Computed values

diamond-structure Ge (Fd-3m) in which As replaces 1.85% of the atoms (N_As = 8.1×10²⁰ cm⁻³), periodic array of neutral dopants, at the undoped r2SCAN lattice, no spin-orbit coupling, conduction band edge taken at L | DFT-r2SCAN (remark: the same calculation in HSE06 missed its lab check; the sampled k-points may miss some valleys) | rise of the absorption edge (undoped host with as many electrons in jellium): 0.513 eV | optical effective mass (undoped host with as many electrons in jellium): 0.176 m_e | unscreened plasma energy (undoped host with as many electrons in jellium): 2.52 eV
β-Ga2O3 (C2/m) with Ce on 4.17% of the Ga sites (1.6×10²¹ cm⁻³), periodic array of neutral dopants, site beside 6 O, at the undoped r2SCAN lattice, site symmetry m, no spin-orbit coupling | TASK on r2SCAN geometries (remark: the same calculation in HSE06 missed its lab check; dopant states pin the Fermi level, so the carrier count is an estimate) | rise of the absorption edge (undoped host with as many electrons in rigid bands): 0.338 eV | optical effective mass (undoped host with as many electrons in rigid bands): 0.341 m_e | unscreened plasma energy (undoped host with as many electrons in rigid bands): 0.801 eV
Sb-doped Ge (Fd-3m, 3.12 at.% substitutional Sb, 1.4×10²¹ cm⁻³), periodic array of neutral dopants, at the undoped r2SCAN lattice, no spin-orbit coupling, conduction band edge taken at L | HSE06 on r2SCAN geometries (remark: this method missed its lab check) | rise of the absorption edge (undoped host with as many electrons in rigid bands): 0.596 eV | optical effective mass (undoped host with as many electrons in rigid bands): 0.203 m_e | unscreened plasma energy (undoped host with as many electrons in rigid bands): 3.05 eV
crystalline InGaZnO<sub>4</sub> (R3m) containing 7.7×10²⁰ cm⁻³ of substitutional Ti on 6.25% of the In positions, crystal with Ga and Zn in separate layers, periodic array of neutral dopants, at the undoped r2SCAN lattice, no spin-orbit coupling | TASK on r2SCAN geometries (remark: the same calculation in HSE06 missed its lab check; dopant states pin the Fermi level, so the carrier count is an estimate) | rise of the absorption edge (undoped host with as many electrons in rigid bands): 0.765 eV | optical effective mass (undoped host with as many electrons in rigid bands): 0.376 m_e | unscreened plasma energy (undoped host with as many electrons in rigid bands): 1.41 eV
Ge (Fd-3m) with B on 1.85% of the Ge sites (8.1×10²⁰ cm⁻³), periodic array of neutral dopants, at the undoped r2SCAN lattice, no spin-orbit coupling, conduction band edge taken at L | TASK on r2SCAN geometries (remark: the same calculation in HSE06 missed its lab check) | rise of the absorption edge (undoped host with as many holes in rigid bands): 0.735 eV | optical effective mass (undoped host with as many holes in rigid bands): 0.274 m_e | unscreened plasma energy (undoped host with as many holes in rigid bands): 2.02 eV
In<sub>2</sub>O<sub>3</sub> (Ia-3) at a substitutional Hf doping level of 1.9×10²¹/cm³ (6.25% of In positions), periodic array of neutral dopants, site beside 6 O, at the undoped r2SCAN lattice, site symmetry 2, no spin-orbit coupling | DFT-r2SCAN (remark: the same calculation in HSE06 missed its lab check; another form is close in energy, and other methods may prefer it) | rise of the absorption edge (undoped host with as many electrons in rigid bands): 1.716 eV | optical effective mass (undoped host with as many electrons in rigid bands): 0.463 m_e | unscreened plasma energy (undoped host with as many electrons in rigid bands): 2.38 eV
bulk GaAs (F-43m) in which 3.7% of the gallium sites are occupied by beryllium (impurity density 8.1×10²⁰ cm⁻³), periodic array of neutral dopants, at the undoped r2SCAN lattice, no spin-orbit coupling | HSE06 on r2SCAN geometries (remark: this method missed its lab check) | rise of the absorption edge: 0.476 eV | optical effective mass of the holes: 0.408 m_e | unscreened plasma energy: 1.66 eV
crystalline InGaZnO<sub>4</sub> (R3m) containing 7.7×10²⁰ cm⁻³ of substitutional H on 1.56% of the O positions, crystal with Ga and Zn in separate layers, periodic array of neutral dopants, site beside 1 Ga and 3 Zn, at the undoped r2SCAN lattice, no spin-orbit coupling | DFT-r2SCAN (remark: the same calculation in HSE06 missed its lab check) | rise of the absorption edge (undoped host with as many electrons in rigid bands): 1.005 eV | optical effective mass (undoped host with as many electrons in rigid bands): 0.391 m_e | unscreened plasma energy (undoped host with as many electrons in rigid bands): 1.64 eV
bulk InP (F-43m) in which 3.12% of the indium sites are occupied by tin (impurity density 6.1×10²⁰ cm⁻³), periodic array of neutral dopants, at the undoped r2SCAN+rVV10 lattice, no spin-orbit coupling | DFT-r2SCAN (remark: the same calculation in HSE06 missed its lab check) | rise of the absorption edge (undoped host with as many electrons in rigid bands): 0.995 eV | optical effective mass (undoped host with as many electrons in rigid bands): 0.271 m_e | unscreened plasma energy (undoped host with as many electrons in rigid bands): 1.77 eV
diamond-structure Ge (Fd-3m) in which B replaces 1.56% of the atoms (N_B = 6.8×10²⁰ cm⁻³), periodic array of neutral dopants, at the undoped r2SCAN lattice, no spin-orbit coupling, conduction band edge taken at L | HSE06 on r2SCAN geometries (remark: this method missed its lab check) | rise of the absorption edge: 0.547 eV | optical effective mass of the holes: 0.292 m_e | unscreened plasma energy: 1.80 eV
cubic In<sub>2</sub>O<sub>3</sub> (space group Ia-3) in which Sb replaces 3.12% of the In atoms (9.5×10²⁰ cm⁻³), periodic array of neutral dopants, site beside 6 O, at the undoped r2SCAN lattice, site symmetry -3, no spin-orbit coupling | LAK on r2SCAN geometries (remark: the same calculation in HSE06 missed its lab check; another form is close in energy, and other methods may prefer it) | rise of the absorption edge (undoped host with as many electrons in rigid bands): 1.680 eV | optical effective mass (undoped host with as many electrons in rigid bands): 0.463 m_e | unscreened plasma energy (undoped host with as many electrons in rigid bands): 2.39 eV
diamond-structure Ge (Fd-3m) in which In replaces 1.85% of the atoms (N_In = 8.1×10²⁰ cm⁻³), periodic array of neutral dopants, at the undoped r2SCAN lattice, no spin-orbit coupling, conduction band edge taken at L | HSE06 on r2SCAN geometries (remark: this method missed its lab check) | rise of the absorption edge: 0.537 eV | optical effective mass of the holes: 0.294 m_e | unscreened plasma energy: 1.95 eV
GaN (P63mc) with O on 2.08% of the N sites (9.2×10²⁰ cm⁻³), periodic array of neutral dopants, at the undoped r2SCAN lattice, no spin-orbit coupling | DFT-r2SCAN (remark: the same calculation in HSE06 missed its lab check) | rise of the absorption edge (undoped host with as many electrons in rigid bands): 1.330 eV | optical effective mass (undoped host with as many electrons in rigid bands): 0.420 m_e | unscreened plasma energy (undoped host with as many electrons in rigid bands): 1.73 eV
diamond-structure Ge (Fd-3m) in which B replaces 0.781% of the atoms (N_B = 3.4×10²⁰ cm⁻³), periodic array of neutral dopants, at the undoped r2SCAN lattice, no spin-orbit coupling, conduction band edge taken at L | DFT-r2SCAN (remark: the same calculation in HSE06 missed its lab check) | rise of the absorption edge: 0.404 eV | optical effective mass of the holes: 0.269 m_e | unscreened plasma energy: 1.32 eV
diamond-structure Ge (Fd-3m) in which Bi replaces 1.85% of the atoms (N_Bi = 8.1×10²⁰ cm⁻³), periodic array of neutral dopants, at the undoped r2SCAN lattice, no spin-orbit coupling, conduction band edge taken at L | TASK on r2SCAN geometries (remark: the same calculation in HSE06 missed its lab check) | rise of the absorption edge (undoped host with as many electrons in rigid bands): 0.584 eV | optical effective mass (undoped host with as many electrons in rigid bands): 0.171 m_e | unscreened plasma energy (undoped host with as many electrons in rigid bands): 2.56 eV
InGaZnO4 (R3m) with W on 11.1% of the Ga sites (1.4×10²¹ cm⁻³), crystal with Ga and Zn in separate layers, periodic array of neutral dopants, at the undoped r2SCAN lattice, site symmetry m, no spin-orbit coupling | TASK on r2SCAN geometries (remark: the same calculation in HSE06 missed its lab check; another form is close in energy, and other methods may prefer it) | rise of the absorption edge (undoped host with as many electrons in rigid bands): 1.265 eV | optical effective mass (undoped host with as many electrons in rigid bands): 0.476 m_e | unscreened plasma energy (undoped host with as many electrons in rigid bands): 1.99 eV
InAs:Se (F-43m, [Se] = 1.1×10²¹ cm⁻³, 6.25% of the As sublattice), periodic array of neutral dopants, at the undoped r2SCAN+rVV10 lattice, no spin-orbit coupling | LAK on r2SCAN geometries (remark: the same calculation in HSE06 missed its lab check; the sampled k-points may miss some valleys) | rise of the absorption edge (undoped host with as many electrons in jellium): 1.411 eV | optical effective mass (undoped host with as many electrons in jellium): 0.270 m_e | unscreened plasma energy (undoped host with as many electrons in jellium): 2.38 eV
Zr-doped ZnO (P63mc, 1.39% of Zn sites substituted, 5.9×10²⁰ cm⁻³), periodic array of neutral dopants, at the undoped r2SCAN lattice, no spin-orbit coupling | DFT-r2SCAN (remark: the same calculation in HSE06 missed its lab check) | rise of the absorption edge (undoped host with as many electrons in rigid bands): 1.353 eV | optical effective mass (undoped host with as many electrons in rigid bands): 0.470 m_e | unscreened plasma energy (undoped host with as many electrons in rigid bands): 1.86 eV
InAs (F-43m) with Te on 1.56% of the As sites (2.8×10²⁰ cm⁻³), periodic array of neutral dopants, at the undoped r2SCAN+rVV10 lattice, no spin-orbit coupling | LAK on r2SCAN geometries (remark: the same calculation in HSE06 missed its lab check) | rise of the absorption edge (undoped host with as many electrons in rigid bands): 1.153 eV | optical effective mass (undoped host with as many electrons in rigid bands): 0.242 m_e | unscreened plasma energy (undoped host with as many electrons in rigid bands): 1.26 eV
crystalline InGaZnO<sub>4</sub> (R3m) containing 7.7×10²⁰ cm⁻³ of substitutional Nb on 6.25% of the Zn positions, crystal with Ga and Zn in separate layers, periodic array of neutral dopants, at the undoped r2SCAN lattice, no spin-orbit coupling | DFT-r2SCAN (remark: the same calculation in HSE06 missed its lab check; dopant states pin the Fermi level, so the carrier count is an estimate) | rise of the absorption edge (undoped host with as many electrons in rigid bands): 1.244 eV | optical effective mass (undoped host with as many electrons in rigid bands): 0.437 m_e | unscreened plasma energy (undoped host with as many electrons in rigid bands): 1.92 eV
bulk InAs (F-43m) in which 3.12% of the indium sites are occupied by magnesium (impurity density 5.6×10²⁰ cm⁻³), periodic array of neutral dopants, at the undoped r2SCAN+rVV10 lattice, no spin-orbit coupling | DFT-r2SCAN (remark: the same calculation in HSE06 missed its lab check) | rise of the absorption edge (undoped host with as many holes in rigid bands): 0.396 eV | optical effective mass (undoped host with as many holes in rigid bands): 0.473 m_e | unscreened plasma energy (undoped host with as many holes in rigid bands): 1.27 eV
InP:Te (F-43m, [Te] = 1.2×10²¹ cm⁻³, 6.25% of the P sublattice), periodic array of neutral dopants, at the undoped r2SCAN+rVV10 lattice, no spin-orbit coupling | HSE06 on r2SCAN geometries (remark: this method missed its lab check) | rise of the absorption edge (undoped host with as many electrons in rigid bands): 1.220 eV | optical effective mass (undoped host with as many electrons in rigid bands): 0.293 m_e | unscreened plasma energy (undoped host with as many electrons in rigid bands): 2.40 eV
ZnO (P63mc) with Mo on 6.25% of the Zn sites (2.6×10²¹ cm⁻³), periodic array of neutral dopants, at the undoped r2SCAN lattice, no spin-orbit coupling | TASK on r2SCAN geometries (remark: the same calculation in HSE06 missed its lab check; dopant states pin the Fermi level, so the carrier count is an estimate) | rise of the absorption edge (undoped host with as many electrons in rigid bands): 1.636 eV | optical effective mass (undoped host with as many electrons in rigid bands): 0.513 m_e | unscreened plasma energy (undoped host with as many electrons in rigid bands): 2.25 eV
bulk InP (F-43m) in which 3.12% of the phosphorus sites are occupied by sulfur (impurity density 6.1×10²⁰ cm⁻³), periodic array of neutral dopants, at the undoped r2SCAN+rVV10 lattice, no spin-orbit coupling | DFT-r2SCAN (remark: the same calculation in HSE06 missed its lab check) | rise of the absorption edge (undoped host with as many electrons in rigid bands): 0.995 eV | optical effective mass (undoped host with as many electrons in rigid bands): 0.271 m_e | unscreened plasma energy (undoped host with as many electrons in rigid bands): 1.77 eV
InGaZnO<sub>4</sub> in the R3m structure with 11.1% Ta occupancy of the In positions (dopant density 1.4×10²¹ cm⁻³), crystal with Ga and Zn in separate layers, periodic array of neutral dopants, at the undoped r2SCAN lattice, no spin-orbit coupling | HSE06 on r2SCAN geometries (remark: this method missed its lab check) | rise of the absorption edge (undoped host with as many electrons in rigid bands): 1.902 eV | optical effective mass (undoped host with as many electrons in rigid bands): 0.619 m_e | unscreened plasma energy (undoped host with as many electrons in rigid bands): 2.46 eV
SnO<sub>2</sub>:F (P42/mnm, 2.08% of the O sublattice, [F] = 1.1×10²¹ cm⁻³), periodic array of neutral dopants, at the undoped r2SCAN lattice, no spin-orbit coupling | DFT-r2SCAN (remark: the same calculation in HSE06 missed its lab check) | rise of the absorption edge (undoped host with as many electrons in rigid bands): 1.486 eV | optical effective mass (undoped host with as many electrons in rigid bands): 0.405 m_e | unscreened plasma energy (undoped host with as many electrons in rigid bands): 1.98 eV
Al-doped Ge (Fd-3m, 3.12 at.% substitutional Al, 1.4×10²¹ cm⁻³), periodic array of neutral dopants, at the undoped r2SCAN lattice, no spin-orbit coupling, conduction band edge taken at L | DFT-r2SCAN (remark: the same calculation in HSE06 missed its lab check) | rise of the absorption edge: 0.905 eV | optical effective mass of the holes: 0.321 m_e | unscreened plasma energy: 2.42 eV
InGaZnO<sub>4</sub> in the R3m structure with 11.1% Al occupancy of the Zn positions (dopant density 1.4×10²¹ cm⁻³), crystal with Ga and Zn in separate layers, periodic array of neutral dopants, at the undoped r2SCAN lattice, no spin-orbit coupling | TASK on r2SCAN geometries (remark: the same calculation in HSE06 missed its lab check) | rise of the absorption edge (undoped host with as many electrons in rigid bands): 1.265 eV | optical effective mass (undoped host with as many electrons in rigid bands): 0.476 m_e | unscreened plasma energy (undoped host with as many electrons in rigid bands): 1.99 eV
GaAs (F-43m) with Mg on 6.25% of the Ga sites (1.4×10²¹ cm⁻³), periodic array of neutral dopants, at the undoped r2SCAN lattice, no spin-orbit coupling | HSE06 on r2SCAN geometries (remark: this method missed its lab check) | rise of the absorption edge (undoped host with as many holes in rigid bands): 0.652 eV | optical effective mass (undoped host with as many holes in rigid bands): 0.428 m_e | unscreened plasma energy (undoped host with as many holes in rigid bands): 2.10 eV
Cd-doped GaN (P63mc, 2.08% of Ga sites substituted, 9.2×10²⁰ cm⁻³), periodic array of neutral dopants, at the undoped r2SCAN lattice, no spin-orbit coupling | TASK on r2SCAN geometries (remark: the same calculation in HSE06 missed its lab check) | rise of the absorption edge: -0.009 eV
bulk GaAs (F-43m) in which 1.56% of the arsenic sites are occupied by silicon (impurity density 3.4×10²⁰ cm⁻³), periodic array of neutral dopants, at the undoped r2SCAN lattice, no spin-orbit coupling | TASK on r2SCAN geometries (remark: the same calculation in HSE06 missed its lab check) | rise of the absorption edge: 0.253 eV | optical effective mass of the holes: 0.393 m_e | unscreened plasma energy: 1.10 eV
β-phase Ga<sub>2</sub>O<sub>3</sub> (C2/m) doped on O sites to Cl/(Cl + O) = 1.67 at.% (9.5×10²⁰ Cl atoms/cm³), periodic array of neutral dopants, site beside 3 Ga (1 of them tetrahedral), at the undoped r2SCAN lattice, no spin-orbit coupling | DFT-r2SCAN (remark: the same calculation in HSE06 missed its lab check) | rise of the absorption edge (undoped host with as many electrons in rigid bands): 1.048 eV | optical effective mass (undoped host with as many electrons in rigid bands): 0.426 m_e | unscreened plasma energy (undoped host with as many electrons in rigid bands): 1.76 eV